Computed values

Q: What does r²SCAN+rVV10 give for a gain peak (mostly the O-H stretch of hydrogen-bonded OH bonded to Si) in the infrared difference spectrum (after less before, reacting groups only, field normal to the surface, 20 cm-1 line width) of the step O-H* + SiMe2(NMe2)2 → O-SiMe(NMe2)2* + CH4 on low-cristobalite SiO<sub>2</sub>(101) (single-silanol coverage: 4.9 nm⁻²) (lateral cell size 1.6 nm²) (remark: not checked against measurements; the product may have lower forms)?
A: The height-matched single-line IR intensity gained per simulation cell is 1000 km/mol.

Task: estimate the r²SCAN+rVV10 result for a gain peak (mostly the Ge-H stretch of GeH bonded to Ge and two Si) in the infrared difference spectrum (after less before, reacting groups only, field normal to the surface, 20 cm-1 line width) of the step SnH4(g) → SnH3* + H* (at the two atoms of one dimer (bare Ge and bare Ge)) on Si(001)-2×1 with all other surface sites capped by H (lateral cell size 2.4 nm²) (remark: not checked against measurements; this method's intensities are noisy on Si and Ge, and weak ones by twofold or more; the product may have lower forms).
Answer: height-matched single-line IR intensity gained per simulation cell 20 km/mol